PBE0-D4//rev-vdW-DF2 predicts that Au(PCl3)Cl in solid form (P21/c molecular crystal with 4 formula units in the primitive unit cell) (remark: the same calculation in rev-vdW-DF2 missed its lab check on differences between like compounds; melting and decomposition are ignored) has a log10 of the vapor pressure in Pa (25 °C) of -2.7, a log10 of the vapor pressure in Pa (75 °C) of -0.3, a log10 of the vapor pressure in Pa (125 °C) of 1.6, a log10 of the vapor pressure in Pa (175 °C) of 3.0 and a sublimation temperature at a vapor pressure of 1 Torr of 416 K.

r2SCAN on HSE06 geometries gives the Au(Si)–Ga(Si) pair in silicon (Si) (charge -1, spin 1/2, about Cs symmetry, nucleus: Si with 3 Si at 2.34 to 2.37 Å and 1 Ga at 2.39 Å, 4.49 Å from the atom with the most spin, mean of 2 alike) a net spin on the atom (in its Voronoi cell) of 0.021 electrons.

HSE06 predicts that interstitial Pt in alpha-Al2O3 (R-3c) (charge +1, spin 1/2, about C1 symmetry, nucleus: Al with 6 O at 1.84 to 2.01 Å, 4.0 Å from the atom with the most spin) has a quadrupole coupling eQVzz/h of ²⁷Al of 2.39 MHz, a field-gradient asymmetry η of 0.58, a net spin on the atom (in its Voronoi cell) of 0.006 electrons, a net s spin on the atom (in its PAW sphere) of 0.001 electrons, a net p spin on the atom (in its PAW sphere) of 0.002 electrons and a net d spin on the atom (in its PAW sphere) of 0.001 electrons.

PBEsol gives the band of the antisymmetric deformation of CH3 bonded to N (the lower in wavenumber of 2 such; one mode per cell) at the reacting site after the step SiMe3* → SiMe2* + Me* (earlier: SiMe3(NMe2) dissociates at its bond to NMe2) on clean (111) surface of iridium (1.0 nm² supercell) (remark: such values missed their lab check in r2SCAN+rVV10; the product may have lower forms) a harmonic wavenumber of 1296 cm-1.